Calculated properties

[vdW-DF3-opt2] Ba3SbTe [P3m1, No. 156]: net magnetic moment μ = 0.0 Bohr magnetons per atom
[r2SCAN] Zr3MoSi4O16 [P-4m2], no spin: formation enthalpy = -3.1 eV atom⁻¹
[r2SCAN] TiNbRh2 [I4/mmm, No. 139] (remark: the magnetic order is undecided): maximum local magnetic moment = 0.29 Bohr magnetons, μ_0M = 0.00 T, magnitude of the spin polarisation P at the Fermi energy = 0.00 %, energy advantage of parallel spin alignment over the best alternative arrangement = -1 meV per magnetic atom
[r2SCAN] CoTi2Se4 [C2/m, No. 12]: density ρ = 5.88 g/cm³, formation energy ΔE_cp relative to the most competing phases = 25 meV per atom, E_coh = 4.55 eV atom⁻¹, density of states at the Fermi energy = 0.46 per eV per atom